Simulation summary

AlSiCN (Pmn21) by r²SCAN => high-frequency dielectric constant ε_∞ (r2SCAN) 5.37
Cu2HgSnTe3S (Cm) by r²SCAN => modulus of elasticity in shear 21 GPa, E 56 GPa
MgAlCrS4 (Pnma) by r²SCAN => heat of formation -1.33 eV/atom
PbSe3 (P21/m) by HSE => computed bandgap energy 0.89 eV
Cu2HgGeSe3S (Cm) by Meep, on r²SCAN => ER of the wire-grid polarizer (WGP) at 365 nm 17.2 dB, wire-grid polarizer transmittance at 365 nm 72 %
L10 MnPd (P4/mmm) by r²SCAN => RMS Fermi velocity v_F,rms 6.16 10⁵ m/s, plasma frequency for light polarized along a 2.90 eV, ω_p,b 2.90 eV, intraband plasma frequency for c-axis polarisation 2.53 eV
NbCu2 (P6/mmm), pair: Cu Nb by a learned potential => minimum MLIP antisite pair formation energy (cells relaxed with the MLIP, not with DFT) 2.36 eV, machine-learned potential energy difference, lowest competing ordering minus the given structure, in cells relaxed by that potential and not by DFT (smallest cells, or any size if clearly below that structure) 132 meV atom⁻¹
stannite-type copper zinc silicon sulfide by r²SCAN => lattice thermal conductivity along the most conductive direction at 300 K (BTE, r2SCAN) 7.82 W m⁻¹ K⁻¹
CuTi2O5 (C2/c), temperature: 300, grain: 1 by Boltzmann equation in r²SCAN+U => average phonon linewidth-to-frequency ratio at 300 K from the Boltzmann transport equation with r2SCAN+U 2.97 %, relative contribution of phonon coherences to the lattice thermal conductivity at 300 K (BTE, r2SCAN+U) 15.28 %
uranyl divanadate (P21/c) by HSE => computed min. direct gap 4.27 eV
ordered Cd0.8Zn0.2S (R3m) by at 0 K, r²SCAN => max. clamped EO coefficient r_ij 3.67 pm/V, maximum clamped EO figure of merit n³r/ε_r (ε_r in the field direction) 5.40 pm/V, maximum clamped electro-optic figure of merit n³r 48.1 pm/V
CaMnGe (P4/nmm) by r²SCAN => heat of formation -0.63 eV/atom
NaV2O4 (C2/c) by Meep, on r²SCAN+U with the gap of HSE06 => ER of the wire-grid polarizer (WGP) at 365 nm 0.5 dB, wire-grid polarizer transmittance at 365 nm 94 %
MnP-type nickel monosilicide (Pnma), wavelength: 633, thickness: 10 by r²SCAN => smallest principal plasma frequency ħω_p 4.96 eV, ratio of the second-largest to the largest principal plasma energy 0.96, reflectivity at 633 nm 49 %, Q_LSP (−ε′/ε″) at 633 nm 0.00, lightness index L* 77, CIELAB a* -4
La2ThB2N4 (Immm) by r²SCAN => heat of formation -1.53 eV/atom
Nd2Cu2Hg (Cmmm) by rev-vdW-DF2 => volume per atom 22.5 Å³/atom
Zr4BN3 (Pm-3m) by r²SCAN => electrical resistivity at 300 K 23.2 μΩ cm
Tl3MnO4 (P63) by r²SCAN => modulus of elasticity in shear 8 GPa, E 19 GPa
Al5As3S3 (Pmm2) by r²SCAN => heat of formation -0.88 eV/atom
La3InTe6 (Cmc21) by derived from AMSET without the carriers' screening of phonons (r²SCAN's bands fitted to HSE06's, with spin-orbit coupling), and from the phonons' Boltzmann equation (r²SCAN+rVV10) => maximum n-type thermoelectric figure of merit at 900 K (κ_L scaled from 300 K) 0.919
defect chalcopyrite zinc aluminum telluride by r²SCANh => optical dielectric constant 6.92, minimum optical phonon frequency at q = 0 65 cm^-1, highest optical phonon frequency for q → 0 including the nonanalytic term 340 cm^-1
Y3PtO (Cmcm) by r²SCAN => bulk elastic modulus 98 GPa
CsCl-type RhGa, gap: HSE06, wavelength: 193, period: 100, width: 30, height: 150 by r²SCAN, with independent particles => film RI at 193 nm 2.65, extinction coefficient k of the film at 193 nm 2.00
ruarsite (RuAsS) (P21/c) by r²SCAN => modulus of elasticity in shear 115 GPa, E 280 GPa
Y6In3O2 (I4/mmm) by r²SCAN => volume per atom 24.6 Å³/atom
Sr2YTaO6 (Fm-3m) by r²SCAN => net magnetization 0.00 μB/atom
wurtzite-stannite copper zinc silicon selenide by Boltzmann equation in r²SCAN => ratio of coherence conductivity κ_c to total lattice thermal conductivity κ_L at 300 K (BTE with the r2SCAN functional) 2.86 %, lattice thermal conductivity anisotropy ratio κ_max/κ_min at 300 K (BTE, r2SCAN) 1.28, lowest directional κ_L at 300 K (r2SCAN, phonon BTE) 4.22 W m⁻¹ K⁻¹, mean relative phonon linewidth at 300 K (r2SCAN) 2.1 %, mean κ_lat at T = 300 K obtained by solving the phonon Boltzmann equation with r2SCAN force constants 4.88 W m⁻¹ K⁻¹
scandium monogermanide (Cmcm) by Meep, on r²SCAN => ER of the wire-grid polarizer (WGP) at 248 nm 32.3 dB, wire-grid polarizer transmittance at 248 nm 47 %
Ag2ZnSiO4 (Pc) by DD-r²SCANH with spin-orbit coupling => computed bandgap energy 3.19 eV
HfCuAu (I4mm) by r²SCAN => heat of formation -0.37 eV/atom
ordered Mg0.25Cd0.25Zn0.5Te (I-4) by HSE => computed min. direct gap 2.31 eV
Hf2Zn (I4/mmm) by r²SCAN => volume per atom 19.5 Å³/atom